{"compound": "tetragonal tungstia", "space_group": "No. 129", "system": "-4.5% biaxial strain in the (110) plane, other dimensions held", "method": "PBEsol", "total energy per atom referenced to zero strain [meV atom⁻¹]": 112.2, "mean in-plane stress (negative in compression) [GPa]": -33.14}
{"compound": "rhombohedral LaY3O6", "space_group": "No. 146", "system": "-1.2% biaxial strain in the (0001) plane", "method": "HSE06@PBE", "calculated band-gap energy [eV]": 6.05}